First-principles data

Q: What does transition-state theory on ωB97M-V//r²SCAN+rVV10 give for the reaction O-H* + O-Si(SiCl3)Cl2* → (O)2Si(SiCl3)Cl* + HCl (later ligand exchange; following O-H* + Si2Cl6 → O-Si(SiCl3)Cl2* + HCl; the grafted Si is bonded to one O of the surface; SiCl3 = trichlorosilyl) on OH-terminated amorphous InGaZnO4 (6.9 OH/nm²) (1.16 nm² cell) (remark: r2SCAN+rVV10 missed its lab check on barriers; may be largely strain; one patch of a glass that a learned potential made)?
A: The log₁₀ of the first-order rate constant for barrier crossing at 100 °C, in s⁻¹ is 7.9, the log₁₀ of the first-order rate constant for barrier crossing at 200 °C, in s⁻¹ is 8.9, the log₁₀ of the first-order rate constant for barrier crossing at 300 °C, in s⁻¹ is 9.6 and the log₁₀ of the first-order rate constant for barrier crossing at 400 °C, in s⁻¹ is 10.0.

Task: estimate the r²SCAN+rVV10//rev-vdW-DF2 result for the SiH2Cl* → SiHCl* + H* step on the Si-terminated PtSi(011) slab (axes b < a < c) (remark: not checked against measurements).
Answer: ΔE_rxn (species adsorbed separately) -0.35 eV

Q: What does ωB97X-D3(BJ) give for gaseous Ti(NH2)(NMe2)2⁻ (triplet, anion of: amidobis(dimethylamido)titanium) (remark: a ground state's spin is unsure; the ion is at best metastable)?
A: The Hirshfeld spin population per dimethylamido ligand (lowest value) is 0.06 and the highest Hirshfeld spin population of any NMe2 group is 0.11.

Task: estimate the rev-vdW-DF2 with spin-orbit coupling result for MoS2 (3 layers, stacked AbA BcB CaC) (sites lettered from the bottom, anions in capitals) (remark: not checked against measurements).
Answer: E_VBM(Γ) − E_vac (top side) -5.643 eV, layer-projected weight of the valence band maximum (VBM) on layer 1 from the bottom 15 %, layer-projected weight of the valence band maximum (VBM) on layer 2 from the bottom 58 %, layer-projected weight of the valence band maximum (VBM) on layer 3 from the bottom 28 %, CBM energy at 0.53 of the distance from Γ to K, referenced to the top-surface vacuum level -4.609 eV and layer-projected weight of the conduction band minimum (CBM) on layer 1 from the bottom 42 %

Task: estimate the r²SCAN+rVV10 result for a free-standing (100) film of 8 cation layers cut from rock salt (Fm-3m) MgO (2×2 cell, with 2 × (O replaced by 2 F) on each face per 35 Å² cell) (remark: not checked against measurements).
Answer: surface energy γ (mean of both faces, relative to the crystal and free HF and H2O at 0 K) -0.41 J m-2, energy relative to the bulk rock salt (Fm-3m) phase and free HF and H2O at 0 K -55.7 meV per cation, substitution energy per O replaced with 2 F, relative to the clean slab, with HF as reactant and H2O as by-product (negative if exothermic) -1.850 eV, abs. face-to-face vacuum-level offset 0.01 eV and ionisation energy minus that of the adsorbate-free film (taken from the bulk valence band edge, mean of both sides) 1.04 eV

Q: What does ωB97X-D3(BJ) give for gaseous WO2(OMe) (name: methoxodioxotungsten)?
A: The stockholder (Hirshfeld) charge on W is 0.81 e, the Hirshfeld partial charge of each terminal O ligand at the W center is -0.36 e, the net Hirshfeld charge on the methoxide ligand is -0.08 e, the Hirshfeld ρs(W) is 0.98, the Hirshfeld spin population per terminal O on the central W is 0 and the Hirshfeld spin population on the methoxy ligand is 0.01.

Q: What does ωB97M-V//r²SCAN+rVV10 give for the reaction O-H* + Ru(cymene)(chd) → O-Ru(cymene)(chd·H)* (Ru(cymene)(chd) = (1,3-cyclohexadiene)(p-cymene)ruthenium) on a-Al2O3 with a surface OH coverage of 7.2 per nm² (1.11 nm² cell) (remark: not checked against measurements; one patch of a glass that a learned potential made; the slab has a lower form)?
A: The ΔE_rxn (separated reactants → adsorbed products) is -0.68 eV.

Task: estimate the HSE06 on r²SCAN geometries result for an O atom (bonded to 3 In and 1 Zn; 3.26 Å from the defect) at an O vacancy (charge +2; the missing O was bonded to 2 In and 2 Zn; nearest metals In at 2.4 Å, Zn at 2.5 Å, Zn at 2.5 Å, In at 2.7 Å and Zn at 3.0 Å) in amorphous In-Ga-Zn-O (In:Ga:Zn = 5:1:3) (remark: such values missed their lab check; a learned potential made the glass).
Answer: ¹⁷O quadrupolar coupling constant C_Q 2.32 MHz

Q: What does ωB97X-D3(BJ) give for the transition state of the gas-phase protolysis TiBr4 + N2H4 → Ti(NH2NH)Br3 + HBr (singlet path, step 2 of 2)?
A: The hydrogen–bromine distance for the bond that the reaction forms is 1.69 Å and the H–Br Mayer BO (bond made in the reaction) is 0.61.

Q: What does r2SCAN give for an In atom (bonded to 6 O; 3.42 Å from the defect) at interstitial H (charge -1; as H on metal; nearest metals In at 1.7 Å, In at 2.1 Å, In at 3.1 Å, Ga at 3.2 Å and Ga at 3.4 Å) in amorphous In-Ga-Zn-O (In:Ga:Zn = 4:1:1) (remark: not checked against measurements; a learned potential made the glass; usually not the lowest form at this charge; without the cell's charged background, about 0.2 eV higher per unit of positive charge; with the core hole its sign may differ)?
A: The In 1s XPS binding energy shift (initial-state approximation) referenced to the mean of all In sites in the defect-free film is -0.24 eV and the initial-state ΔBE(In 1s) vs. the same atom without the defect is -0.13 eV.

Task: estimate the rev-vdW-DF2 result for CH3NH* → CH3* + NH* on N/Ti-terminated TiN(100) (remark: this method missed its lab check).
Answer: forward activation barrier from the adsorbed reactant 2.46 eV

Task: estimate the LC-ωPBE-D3(BJ)/SMD//B3LYP-D4 result for Si-C bond breaking in the Si(OH)3-C(SiH3)3 model cluster for SiC or SiCO (etch species: OH⁻, solvent: water) (3 further explicit waters, etchant at 1 mol/L, associative path) (remark: this method missed its lab check).
Answer: G_rel of the reactant complex (RC) at 25 °C, with the infinitely separated reactants set to zero -13.6 kJ mol⁻¹, G_rel of the 1st TS (forming Si–O bond, 25 °C, zero at separated reactants) 47.7 kJ mol⁻¹, free energy ΔG of the reaction intermediate referenced to infinitely separated reactants (adduct, 25 °C) 21.0 kJ mol⁻¹, G(TS2) − ΣG(isolated reactants) for Si–C bond breaking with H transfer at 25 °C 58.6 kJ mol⁻¹ and Gibbs free energy of the product complex relative to the separated reactants at 25 °C -72.0 kJ mol⁻¹

Task: estimate the optB88-vdW//rev-vdW-DF2 result for the reaction MoI4(g) + 1/2 Si2H6(g) → Mo(s) + SiI4(g) + 3/2 H2(g) (remark: this method missed its lab check, putting depositions too far uphill).
Answer: electronic energy change of the reaction, ΔE -1.53 eV, free energy of reaction, ΔGr, at 200 °C and a partial pressure of 1 bar for each gas -1.89 eV, free energy of reaction, ΔGr, at 300 °C and a partial pressure of 1 bar for each gas -1.95 eV and free energy of reaction, ΔGr, at 400 °C and a partial pressure of 1 bar for each gas -2.02 eV

Q: What does ωB97M-V//ωB97X-D3(BJ) give for the gas-phase dissociative electron attachment e⁻ + TaF5(py) → TaF4(py)⁻ + F (py: pyridine) (remark: not checked against measurements; a ground state's spin is unsure; spin-contaminated)?
A: The thermodynamic threshold energy at 0 K is 5.24 eV.

Task: estimate the transition-state theory on ωB97M-V//r²SCAN+rVV10 result for an inhibitor layer of pyridine (bound by pyridine → pyridine*) on amorphous Ta2O5 with 4.7 OH per nm² (1.27 nm² cell, 0.8 molecules per nm²) (remark: r2SCAN+rVV10 missed its lab check on layers' densities and losses; one patch of a glass that a learned potential made; the slab has a lower form).
Answer: log10 of the rate coefficient for molecular desorption in s⁻¹ at 150 °C 0.2, log10 of the rate coefficient for molecular desorption in s⁻¹ at 250 °C 3.4, log10 of the rate coefficient for molecular desorption in s⁻¹ at 350 °C 5.6 and log10 of the rate coefficient for molecular desorption in s⁻¹ at 450 °C 7.1

Task: estimate the ωB97M-V//PBE0-D3(BJ) result for the gas-phase reaction CH3CH2I → C2H4 + HI (remark: not checked against measurements).
Answer: enthalpy of reaction at 298 K 89.2 kJ mol⁻¹

Task: estimate the r²SCAN-D4//ωB97X-D3(BJ) result for the gas-phase addition of HCl to WO2Cl2 to form WO(OH)Cl3 (remark: not checked against measurements).
Answer: ΔH_rxn at 298 K -41.6 kJ mol⁻¹

Task: estimate the B3LYP-D4/C-PCM result for the second transition state in the aqueous cleavage of the Si-O bond of SiF3-OSO2OH (a cluster model of SiO2 in sulfuric acid) by water (3 further explicit waters, in pure water, associative path; at this point: H transfer).
Answer: Si–O distance to the leaving group 1.687 Å and unsigned wavenumber of the imaginary mode 278 cm⁻¹

Q: What does transition-state theory on r²SCAN+rVV10 give for the reaction PC4H11O3* → PC4H10O2* + HO* at a full inhibitor layer of butylphosphonic acid (bound by BuPO3H2 → PC4H10O3* + ½ H2; 5.4 per nm²) on bare tungsten(110) (1.48 nm² cell) (remark: this method missed its lab check on layers' densities and losses; an unconfirmed saddle; other bonds change too; the products may lie far above their lowest places; with estimated vibrations)?
A: The common logarithm of the rate coefficient for the reverse process (per second) at 250 °C is 6.8.

Q: What does transition-state theory on ωB97M(2)//PBE0-D3(BJ) give for the gas-phase reaction SeH(NH2) → Se + NH3 (remark: not checked against measurements; the products need a change of spin)?
A: The log10 of the high-pressure-limit unimolecular rate constant k∞ in s⁻¹ at 200 °C is -4.5, the log10 of the high-pressure-limit unimolecular rate constant k∞ in s⁻¹ at 300 °C is -1.4 and the log10 of the high-pressure-limit unimolecular rate constant k∞ in s⁻¹ at 400 °C is 0.8.

Task: estimate the r²SCAN+rVV10 with PBEsol's Born charges and ε∞ result for perovskite SrTiO3 with 1 Ti replaced by C in a supercell of 8 formula units (stress-free, space group P1, pseudocubic axes a ≤ b ≤ c, single domain at 0 K and fixed strain) (remark: this method missed its lab check; the cell is polar, so this may be a frozen ferroelectric's response; omits the quantum motion that keeps real SrTiO3 non-polar).
Answer: lowest eigenvalue of ε(0) 75.2, middle eigenvalue of ε_static 110 and largest eigenvalue of the static dielectric tensor 121

Task: estimate the LDA result for tetragonal (P42/nmc) HfO2 with Al on 6.25% of the cation sites and Nb on 6.25% of the cation sites (stress-free, one quasi-random Hf28Al2Nb2O64 cell) (remark: not checked against measurements; the tetragonal cell is distorted, and is tetragonal only on average).
Answer: smallest pseudocubic lattice constant 4.982 Å, intermediate pseudocubic lattice parameter 5.007 Å and pseudocubic long-axis length 5.141 Å

Q: What does r²SCAN+rVV10 give for Si(100)-(2×1):H (one H on each dimer atom) after adsorbing 3.4 HF per nm² (1.18 nm² cell) (remark: a rebuilt layer, which a real surface needn't reach; from a provisional projection)?
A: The mean H-Si ICOHP for added H bonded to 1 Si is -6.03 eV and the average H–Si ICOBI of added H atoms coordinated to 1 Si is 0.92.

Task: estimate the LDA result for polar orthorhombic (Pca21) HfO2 with Te on 6.25% of the cation sites (stress-free, one quasi-random Hf30Te2O64 cell, uniform polarization reversal through the tetragonal structure) (remark: the same calculation in r2SCAN+rVV10 missed its lab check; the tetragonal structure is distorted; real films switch at far lower fields).
Answer: intrinsic switching field from the maximum slope of the energy path, forward 26.3 MV/cm and homogeneous-switching coercive field from the path's steepest slope, backward 24.8 MV/cm

Q: What does TASK on r²SCAN geometries give for C2/m β-Ga2O3 with 8.33% Ta-for-Ga substitution (3.2×10²¹ dopants per cm³) (periodic array of neutral dopants, site beside 6 O, at the undoped r2SCAN lattice, no spin-orbit coupling) (remark: not checked against measurements; dopant states pin the Fermi level, so the carrier count is an estimate)?
A: The energy shift upon doping of the lowest majority-spin level of the split conduction band minimum is -0.127 eV, the fraction of the majority-spin conduction-band-edge spectral weight in the lowest of its split levels is 60 %, the shift of the second-lowest majority-spin component of the split CBM relative to the undoped CBM is 0.292 eV and the spectral weight of the second-lowest level into which the conduction band edge splits (majority spin) is 36 %.

Task: estimate the PBEsol on r²SCAN+rVV10 geometries result for a shorted capacitor of wurtzite Al0.75Y0.25N (0001) between Cu(111) electrodes (8 cation planes thick, ordered alloy with zigzag chains of the rarer cation, fcc Cu strained to fit the film, abrupt single-domain model) (remark: not checked against measurements).
Answer: out-of-plane electric field in the film (negative when opposite to the polarization) 0.5 MV/cm

Task: estimate the PBE0-D3(BJ) on r²SCAN+rVV10 geometries result for the reaction Se-Se + HF → Se-F + H-Se of one molecule with one Se-Se bond in amorphous GeSe2 (mean over 2 typical bonds) (remark: the same calculation in r2SCAN+rVV10 missed its lab check on reaction energies; a learned potential made the glass; many such bonds gave no path; at some sites the attacked bond doesn't fully break).
Answer: ΔE_rxn (vs. free molecule + empty glass, negative = favourable) 1.65 eV

Task: estimate the HSE06 (partly with r²SCAN force constants) + T-matrix and Boltzmann transport result for copper incorporated on the aluminum sublattice (CuAl) in aluminium arsenide (charge -2, no free-carrier scattering) (remark: the same calculation in r2SCAN missed its lab check on dopants that give free carriers; the defect's scattering is probably a little low).
Answer: κL at 300 K with 1 × 10¹⁷ defects/cm³ 99.8 W/m·K, phonon thermal conductivity at 300 K and a defect density of 1 × 10¹⁸ cm⁻³ 96.9 W/m·K, lattice thermal conductivity κl (300 K, 1e19 defects/cm³) 79.3 W/m·K, lattice thermal conductivity κL (300 K, 1e20 defects/cm³) 41.0 W/m·K and lattice thermal conductivity κL (300 K, 1e21 defects/cm³) 16.4 W/m·K

Task: estimate the HSE06 result for the hydrogen-boron pair (H(i)–B(Si)) in quartz (silicon(IV) oxide) [P3221] (in its lowest form at each charge) (remark: the supercell may bias an open shell's anisotropy; not checked against measurements).
Answer: change in formation energy per unit tensile biaxial strain in the (001) plane for charge state +1 with the Fermi level at the valence band maximum 45 meV/%, strain derivative of the defect formation energy for uniaxial stress along [100] (tensile strain positive), charge state +1, EF at the VBM, minimum over defect orientations 15 meV/% and maximum strain derivative of the defect formation energy over orientations, uniaxial tension along [100], charge state +1, Fermi level at the VBM 26 meV/%

Task: estimate the a collision-limit estimate on r²SCAN-D4//PBE0-D3(BJ) result for the gas-phase reaction ZnCl(NEt2) → Zn(NEt2) + Cl (remark: not checked against measurements).
Answer: log10 of the upper-bound first-order rate constant (s⁻¹) in the high-pressure limit at 200 °C -32.3, log10 of the upper-bound first-order rate constant (s⁻¹) in the high-pressure limit at 300 °C -23.7 and log10 of the upper-bound first-order rate constant (s⁻¹) in the high-pressure limit at 400 °C -17.6

Q: What does RPBE-D3//r²SCAN+rVV10 give for H2O2 adsorbed on Si0.5Ge0.5(100), with OH on each dimer's Si and H on its Ge, on alternate sides of the row (coverage 0.82 per nm², reacted: split into O (on Si), OH (on Si) and OH2 (with OH from the surface, unbound), 1 O-O and 1 O-H bonds opened) (remark: not checked against measurements; one random arrangement of the alloy; other products may be lower)?
A: The reactive adsorption energy from the gas (negative if exothermic) is -5.07 eV.

Task: estimate the r²SCAN on r²SCAN+rVV10 geometries result for the reaction Si-F + HCl → Si-Cl + HF of one molecule with one Si-F bond in amorphous silicon oxyfluoride (SiOF) whose F atomic fraction is 7% (represented by Si36F8O68) (at one 1.58 Å bond picked for a low product, with the attacked Si bonded to 1 F and 3 O, and the leaving F to 1 Si) (remark: barely checked against measurements; the glass is a bond-switching model; probably about 0.2 eV too low, to judge by coupled cluster on molecules).
Answer: energy of the transition state with respect to the separated reactants (free molecule and glass) 1.73 eV and Ea (from the molecule's lowest state next to the bond) 1.91 eV